Relaxed structures from a DFT study of Ni on Ga's site in GaP (F-43m)

They can include metastable forms and reference structures, such as a clean host or a free molecule. Learned potentials proposed many of the starting structures, and made any amorphous part.

A periodic cell (Ga127NiP128, charge -2, net moment 1 μB), relaxed in r2SCAN:
256
Lattice="-10.9039 10.9039 10.9039 10.9039 -10.9039 10.9039 10.9039 10.9039 -10.9039" pbc="T T T"
Ga 10.904 10.902 -10.902
Ga 8.178 10.904 -8.177
P 6.813 6.821 -6.807
P 9.542 9.541 -6.814
P 6.814 12.268 -6.815
Ga 5.445 5.457 -5.446
Ga 8.176 8.181 -5.448
P 6.813 4.089 -4.088
P 9.541 6.815 -4.088
P 14.985 6.806 -4.089
P 6.812 9.543 -4.086
Ga 5.449 2.728 -2.722
Ga 16.356 2.732 -2.729
Ga 8.177 5.452 -2.724
Ga 13.628 5.45 -2.734
Ga 5.444 8.18 -2.721
Ga 10.91 8.179 -2.728
Ga 8.178 10.904 -2.726
Ga 5.445 13.628 -2.729
P 1.363 1.364 -1.36
P 6.813 1.363 -1.359
P 12.266 1.362 -1.361
P 17.721 1.365 -1.365
P 4.084 4.093 -1.361
P 9.54 4.088 -1.36
P 14.994 4.093 -1.364
P 6.813 6.814 -1.36
P 12.271 6.817 -1.363
P 4.079 9.542 -1.364
P 9.543 9.541 -1.363
P 6.812 12.264 -1.365
P 4.084 14.991 -1.364
Ga 5.453 -0.003 0.009
Ga 10.901 0.002 0.008
Ga 16.359 0.001 -0.003
Ga 2.729 2.725 0.008
Ga 8.179 2.724 0.009
Ga 13.633 2.73 -0.002
Ga 5.451 5.448 0.008
Ga -0.001 5.466 0.001
Ga 10.908 5.456 -0.002
Ga 2.71 8.178 0.001
Ga 8.179 8.177 0.002
Ga 5.444 10.899 -0.002
Ga 2.708 13.616 -0.013
Ga 8.176 13.626 -0.003
Ga 5.447 16.351 -0.002
Ga 2.721 19.076 -0.002
P 1.343 9.55 1.345
P 1.364 -1.363 1.365
P 6.814 -1.363 1.371
P 12.264 -1.362 1.369
P 17.718 -1.364 1.363
P -1.362 1.364 1.364
P 4.092 1.363 1.372
P 9.54 1.363 1.371
P 14.999 1.364 1.358
P 1.362 4.092 1.364
P 6.814 4.084 1.372
P 12.269 4.092 1.361
P 4.085 6.815 1.364
P 9.54 6.813 1.365
P 6.813 9.539 1.364
P 4.082 12.264 1.359
P 1.357 14.987 1.359
P 6.813 14.986 1.358
P 4.085 17.716 1.361
Ga 5.448 -2.733 2.734
Ga 10.888 -2.711 2.746
Ga 16.35 -2.723 2.731
Ga 2.735 -0.009 2.737
Ga 13.631 0.009 2.726
Ga 0.006 2.725 2.73
Ga 10.91 2.729 2.734
Ga 16.36 2.732 2.721
Ga 2.731 5.445 2.733
Ga 8.186 5.442 2.737
Ga 13.636 5.459 2.72
Ga -0.001 8.178 2.712
Ga 5.451 8.17 2.73
Ga 10.908 8.18 2.723
Ga 2.711 10.895 2.713
Ga 8.177 10.903 2.727
Ga -0.015 13.616 2.71
Ga 5.445 13.625 2.721
Ga 2.718 16.349 2.72
Ga -0.003 19.076 2.723
Ga 8.179 -0.003 2.751
Ga 5.469 2.708 2.752
P 12.261 -4.084 4.095
P 4.098 -1.363 4.099
P 9.537 -1.36 4.111
P 14.988 -1.361 4.092
P 1.37 1.363 4.094
P 6.823 1.353 4.118
P 12.275 1.363 4.083
P -1.363 4.093 4.086
P 4.094 4.083 4.096
P 9.54 4.079 4.099
P 14.997 4.093 4.085
P 1.362 6.815 4.086
P 6.814 6.806 4.094
P 12.269 6.817 4.087
P -1.365 9.542 4.081
P 4.084 9.54 4.086
P 9.54 9.539 4.09
P 1.358 12.264 4.084
P 6.813 12.266 4.089
P -1.366 14.991 4.086
P 4.084 14.987 4.085
P 1.359 17.716 4.087
Ga 2.732 -2.733 5.449
Ga 13.625 2.732 5.446
Ga 10.91 5.445 5.449
Ga -5.448 5.457 5.447
Ga -2.722 8.18 5.446
Ga -0.003 10.899 5.446
Ga -2.731 13.628 5.447
Ga 2.72 13.625 5.447
Ga -0.004 16.351 5.448
Ga 5.444 16.359 5.446
Ga 10.889 -5.435 5.466
Ga 8.127 -2.696 5.482
Ga 13.612 -2.712 5.466
Ga 5.505 -0.057 5.507
Ga 0.007 -0.003 5.454
Ga 16.349 0.004 5.454
Ga 10.873 0.05 5.482
Ga -2.724 2.728 5.45
Ga 2.75 2.708 5.471
Ga 8.233 2.671 5.507
Ga 0.006 5.448 5.453
Ga 5.469 5.427 5.471
Ga 2.729 8.17 5.453
Ga 8.179 8.17 5.454
Ga 5.449 10.901 5.45
Ga 10.9 10.905 5.456
P 6.813 -6.809 6.815
P 12.262 -6.809 6.818
P 9.533 -4.071 6.813
P 14.986 -4.085 6.818
P 1.37 -1.363 6.816
P 12.248 -1.356 6.813
P -1.361 1.364 6.815
P 4.117 1.353 6.825
P 14.986 1.364 6.815
P -4.09 4.089 6.815
P 1.37 4.084 6.816
P 6.824 4.06 6.825
P 12.275 4.096 6.815
P -6.809 6.821 6.814
P -1.362 6.814 6.814
P 4.092 6.806 6.816
P 9.54 6.807 6.816
P -4.087 9.543 6.813
P 1.363 9.539 6.814
P 6.813 9.538 6.815
P 12.266 9.54 6.816
P -6.816 12.268 6.816
P -1.366 12.264 6.813
P 4.087 12.266 6.815
P 1.356 14.986 6.814
P 6.892 -1.329 6.894
P 9.506 1.284 6.894
Ga 5.48 -2.696 8.128
Ni 8.127 0.05 8.129
Ga 10.873 2.696 8.128
Ga 10.901 -8.171 8.183
Ga 8.175 -5.428 8.177
Ga 13.615 -5.438 8.187
Ga 10.84 -2.663 8.212
Ga 2.749 -0.003 8.181
Ga 13.605 0.002 8.177
Ga 0.007 2.724 8.181
Ga 5.506 2.671 8.235
Ga 2.735 5.442 8.188
Ga 8.179 5.428 8.181
Ga -2.726 5.452 8.179
Ga 13.631 5.453 8.17
Ga -5.449 8.181 8.177
Ga 0 8.177 8.181
Ga 5.453 8.17 8.181
Ga 10.901 8.17 8.176
Ga -8.179 10.904 8.18
Ga -2.727 10.904 8.18
Ga 2.725 10.903 8.179
Ga 8.177 10.903 8.178
Ga -0.004 13.626 8.177
P 9.426 -1.249 9.428
P 9.539 -6.807 9.54
P 6.812 -4.071 9.535
P 12.247 -4.07 9.532
P 4.11 -1.36 9.539
P 6.892 1.284 9.508
P 1.37 1.363 9.541
P 12.248 1.365 9.535
P -1.362 4.088 9.542
P 4.098 4.079 9.542
P 9.537 4.067 9.539
P -4.089 6.815 9.543
P 1.364 6.813 9.542
P 6.814 6.807 9.541
P 12.264 6.81 9.541
P -6.815 9.541 9.543
P -1.364 9.541 9.544
P 4.088 9.539 9.542
P 9.54 9.538 9.541
Ga 8.21 -2.663 10.841
Ga 10.84 -0.033 10.841
Ga 8.182 -8.171 10.902
Ga 5.464 -5.435 10.891
Ga 2.744 -2.711 10.89
Ga 0.006 0.002 10.903
Ga 5.48 0.05 10.874
Ga 2.732 2.729 10.911
Ga 8.127 2.696 10.874
Ga 5.448 5.445 10.911
Ga 10.888 5.433 10.89
Ga -0.003 5.456 10.91
Ga -2.73 8.179 10.912
Ga 2.721 8.18 10.91
Ga 8.174 8.17 10.903
P 9.531 -4.07 12.248
P 6.812 -1.356 12.249
P 9.533 1.365 12.249
P 6.817 -6.809 12.263
P 4.093 -4.084 12.263
P 1.367 -1.362 12.265
P -1.363 1.362 12.267
P 4.081 1.363 12.276
P 1.359 4.092 12.27
P 6.813 4.096 12.276
P -1.365 6.817 12.273
P 4.085 6.817 12.27
P 9.539 6.81 12.265
Ga 8.186 -5.438 13.617
Ga 5.464 -2.712 13.614
Ga 2.724 0.009 13.632
Ga 8.175 0.002 13.607
Ga -0.004 2.73 13.635
Ga 5.444 2.732 13.627
Ga -2.736 5.45 13.63
Ga 2.718 5.459 13.637
Ga 8.168 5.453 13.632
P 6.817 -4.085 14.988
P 4.09 -1.361 14.99
P 1.356 1.364 15
P 6.813 1.364 14.987
P -1.366 4.093 14.996
P 4.084 4.093 14.999
P -4.091 6.806 14.987
Ga 2.73 -2.723 16.352
Ga 5.452 0.003 16.351
Ga -2.731 2.732 16.358
Ga 2.72 2.732 16.361
P -1.366 1.365 17.722
